formula  symmetry  system  theory  remark  result
interstitial O at the asymmetric 53° grain boundary (12 -10 -2 3)/(-4 -6 10 13) in hcp Ru  -  site ranked 118 of 161 from the most stable by a learned potential, 0.77 solute atoms per nm²  RPBE  not checked against measurements  segregation energy vs. lowest-energy bulk site in Ru (E_seg < 0: bound) -0.35 eV
Hf0.5Zr0.5O2 (polar orthorhombic Pca2₁) doped with Sc on 12.5% of the cation sublattice and charge-balanced by vacancies on 3.12% of O sites  -  (001) film, 0% biaxial strain, Hf14Zr14Sc4O62 SQS cell, single domain, axis 1 = long axis, axis 3 ∥ P (fluorite reference)  r²SCAN  not checked against measurements; functionals disagree widely  e33 -0.57 C m⁻²
gallium arsenide (GaAs)  -  C(As)-H(i) complex, charge 0, atom: Ga with 1 C at 2.04 Å and 3 As at 2.47 to 2.52 Å, 2.0 Å from the defect  r2SCAN ΔSCF  such values missed their lab check, which had only other elements; one k-point can split like atoms by about 0.3 eV  Ga 2p XPS chemical shift relative to the defect-free host -0.14 eV; initial-state term of ΔEB(Ga 2p) (defective minus perfect crystal) -0.23 eV; final-state contribution to the Ga 2p core-level shift relative to the perfect crystal 0.09 eV
polar o-phase (Pca21) HfO2 (011) film with 8 layers of metal ions and vacuum on both sides  -  polar axis along c, under +3% biaxial strain, 1 OH⁻ adsorbed on the positive surface and 1 H⁺ on the negative surface per 39 Å² cell  r2SCAN+rVV10  not checked against measurements; sensitive to the arrangement of H; the k-mesh can miss a band edge  ionization potential (IP) on the positive-polarization side 7.00 eV; ionisation energy at the polarisation's negative face 5.20 eV; electron affinity χ of the positively poled surface 3.32 eV; E_vac − E_CBM at the negative polar face 1.52 eV; theoretical band-gap energy (counting any surface states) 3.68 eV
free pair of neutral copper and lanthanum atoms  -  in the lowest electronic state located  scalar-relativistic r2SCAN  -  highest occupied one-electron energy level at an internuclear separation of 0.3 Å -3.24 eV; highest occupied one-electron energy level at an internuclear separation of 0.35 Å -3.42 eV; highest occupied one-electron energy level at an internuclear separation of 0.4 Å -2.65 eV; highest occupied one-electron energy level at an internuclear separation of 0.45 Å -3.78 eV; highest occupied one-electron energy level at an internuclear separation of 0.5 Å -4.10 eV; highest occupied one-electron energy level at an internuclear separation of 0.6 Å -2.64 eV
charge-compensated Er-doped tetragonal Hf0.5Zr0.5O2 (P42/nmc) with Er on 6.25% of cation sites and vacancies on 1.56% of O sites  -  film constrained in plane to the (001) net of the polar phase, biaxially strained by +2%, own lowest-energy orientation, alloy modeled by one Hf15Zr15Er2O63 SQS  r2SCAN+rVV10  this method missed its lab check; the tetragonal cell is distorted, and is tetragonal only on average  average clamped static dielectric constant 17.6; static εzz at fixed strain, z along the film normal and the fourfold axis normal to z 19.3; minimum principal value of the static relative permittivity tensor at fixed strain 14.0; middle principal static relative permittivity at fixed strain 18.9; highest principal static relative permittivity at constant strain 19.9
gas-phase dissociative ionization e⁻ + Te(OH)(OiPr) → Te(OiPr) + OH⁺ + 2 e⁻  -  -  ωB97M-V//ωB97X-D3(BJ)  not checked against measurements  thermochemical threshold at 0 K 15.80 eV
reaction Co(acac)2(g) + 2 SiH3N(CH3)2(g) → CoSi2(s) + 4 C2H2(g) + 2 HCN(g) + 4 CO(g) + 11 H2(g)  -  acac: acetylacetonate  RPBE//rev-vdW-DF2  this method missed its lab check, putting depositions too far uphill  ΔE_elec of reaction 16.85 eV; Gibbs free energy of reaction at 200 °C and 1 bar partial pressure of each gas 2.41 eV; Gibbs free energy of reaction at 300 °C and 1 bar partial pressure of each gas -0.06 eV; Gibbs free energy of reaction at 400 °C and 1 bar partial pressure of each gas -2.55 eV
amorphous InGaZnO4 generated with a cooling rate of 3 K/ps  -  In atom (bonded to 5 O; 2.50 Å from the defect) (the lower in shift of 2 such) at an O vacancy holding two H (charge +2; as one H on metal and a hydroxyl; the missing O was bonded to 2 In and 1 Zn; nearest metals In at 2.1 Å, Zn at 2.1 Å, In at 2.2 Å, Ga at 2.9 Å and Zn at 3.4 Å)  r²SCAN  not checked against measurements; a learned potential made the glass; without the cell's charged background, about 0.2 eV higher per unit of positive charge; with the core hole its sign may differ  In 1s binding energy shift in the initial-state approximation, relative to the In mean in the pristine film 0.52 eV; initial-state chemical shift of the In 1s XPS binding energy from the same atom's defect-free value 0.60 eV
OH-terminated amorphous Al2O3 (7.2 OH nm⁻²)  -  I atom (in a molecule with no bond to the surface; accepting 2 H bonds from O) of intact adsorbed SiH2I2, surface coverage 0.90 nm⁻²  r2SCAN ΔSCF on r2SCAN+rVV10 geometries  not checked against measurements; one small patch, and a learned potential made the glass; the surface is metastable, as it has a lower form; partly dissociated, with a bond stretched by over 18%; a bond of the surface opens  I 3d5/2 XPS chemical shift referenced to the I atom bonded to Si in the free SiH2I2 molecule -2.97 eV; I 3d5/2 BE shift, initial-state part (reference: I bonded to Si in gas-phase SiH2I2) -1.84 eV; final-state contribution to the I 3d5/2 core-level shift relative to I bonded to Si in gas-phase SiH2I2 -1.13 eV
HfO2 (polar orthorhombic Pca2₁) doped with Ni on 9.38% of the cation sublattice and charge-balanced by vacancies on 4.69% of O sites  -  stress-free, Hf29Ni3O61 SQS supercell, one configuration  r²SCAN  not checked against measurements  Hill average of the bulk modulus, KH 199 GPa; shear modulus G (VRH) 91 GPa
CCCCC adsorbed on the Al/Ir termination of IrAl(110)  -  -  r2SCAN+rVV10//rev-vdW-DF2  the same calculation in rev-vdW-DF2 missed its lab check  formation energy relative to CH4(g) and H2(g) 10.54 eV
gas-phase reaction TiCl4(NMe3) → TiCl4 + NMe3  -  -  CCSD(T)//PBE0-D3(BJ)  not checked against measurements  bond dissociation enthalpy at 298 K 78.2 kJ mol⁻¹
amorphous SiO2 with 4.1 Si-CH3 per nm²  -  O atom (in CO2; bonded to C) of reacted CO2 (turned into C2H3O2 (with CH3 from the slab, on Si)), coverage 0.69 per nm²  r2SCAN ΔSCF on r2SCAN+rVV10 geometries  not checked against measurements; one small patch, and a learned potential made the glass; other products may be lower  O 1s XPS chemical shift referenced to the O atom bonded to C in the free CO2 molecule -4.49 eV; O 1s BE shift, initial-state part (reference: O bonded to C in gas-phase CO2) -2.63 eV; final-state contribution to the O 1s core-level shift relative to O bonded to C in gas-phase CO2 -1.86 eV
clean TiN(100) surface  -  reaction Mo(NMe2)4 → C8H23MoN4* + H* (by C-H scission, on the surface's metal atoms; Mo(NMe2)4 = tetrakis(dimethylamido)molybdenum) at a full inhibitor layer of bis(dimethylamino)dimethylsilane (bound by SiMe2(NMe2)2 → SiC4H12N* + C2H6N*; 1.1 per nm²), 1.78 nm² slab cell, gas phase at 10 Pa  transition-state theory on r2SCAN+rVV10  not checked against measurements; its electronic state is in doubt; with estimated vibrations  Arrhenius activation energy Ea with the adsorbed state as initial state, T = 250 °C 1.68 eV; log10 of the attempt frequency for reaction from the adsorbed state in s⁻¹ at 250 °C 8.0; log10[k(250 °C)/s⁻¹] for the adsorbed precursor state reacting -8.1; log10 of the fraction of impinging molecules that react at 250 °C -20.5
CO* → C* + O* on Ir(211)  -  -  optB88-vdW//rev-vdW-DF2  the same calculation in rev-vdW-DF2 missed its lab check  forward activation barrier from the adsorbed reactant 2.17 eV; saddle-point energy with respect to the gaseous reactant -0.23 eV
the gas-phase dissociative ionization e⁻ + HfCl4(PMe3) → HfCl3(PMe3)⁺ + Cl + 2 e⁻  -  -  B2GP-PLYP-D3(BJ)//ωB97X-D3(BJ)  not checked against measurements  thermochemical threshold at 0 K 10.58 eV
AlMe2(OiPr) adsorbed on bare NiSi(010), in the setting Pnma, whose b is the shortest axis  -  coverage 0.44 per nm², intact  r2SCAN+rVV10  not checked against measurements; the thin slab distorts; counts from the monomer, though the vapour can be largely dimers; the surface is metastable, as it has a lower form; at best metastable, as a reacted form is lower in r2SCAN+rVV10  E_ads (negative for stable adsorption) -2.73 eV
fluorinated monoclinic ZrO2(001) with 7.5 bridging F/nm², after adsorption of 1.9 HF/nm²  -  removal of one surface atom as H2O(g), simulation cell with a 1.07 nm² cross-section parallel to the surface  RPBE//r2SCAN+rVV10  not checked against measurements; an upper bound  removal energy at the easiest site found, with any ligands taken from the surface 0.84 eV
cleavage of one H atom from adsorbed CNH to form CN* and H* on the Sc/Si termination of ScSi(010) (axes chosen so that c < a < b)  -  -  optB88-vdW//rev-vdW-DF2  not checked against measurements; the program warned about an electronic state  reaction energy with each species adsorbed separately -0.70 eV
NH2/NH-terminated amorphous Si3N4 (4.3 NH2/nm², 4.3 NH/nm²)  -  tetrakis(dimethylamido)hafnium adsorbed on a full inhibitor layer of butyltrihydroxysilane (bound by Si(nBu)(OH)3 + NH2* → SiC4H11O3* + NH3; 3.4 per nm²), 1.16 nm² slab cell, gas phase at 10 Pa  transition-state theory on ωB97M-V//r2SCAN+rVV10  not checked against measurements; one patch of a glass that a learned potential made; the slab has a lower form; with estimated vibrations  log10 of the equilibrium fractional coverage by the intact molecule at 250 °C, ignoring reactions -7.2
the reaction O2* → 2 O* on Rh(211)  -  -  RPBE//rev-vdW-DF2  it probably has a faster way to split  forward activation barrier from the adsorbed reactant 0.22 eV; saddle-point energy with respect to the gaseous reactant -1.42 eV
H atom loss from gaseous Rh(O)H to form RhO  -  -  ωB97M-V//ωB97X-D3(BJ)  not checked against measurements  bond strength (BDE, 0 K) 2.45 eV
nickel monoaluminide (NiAl)  Pm-3m  point defect Pt(Ni)  RPBE  not checked against measurements  E_f − E_f,min for Pt sites, Ni-rich limit bounded by zero native defect formation energy 0.00 eV; E_f − E_f,min for Pt sites, Al-rich limit bounded by zero native defect formation energy 0.00 eV; E_f − E_f,min for Pt sites at mid-range chemical potentials 0.00 eV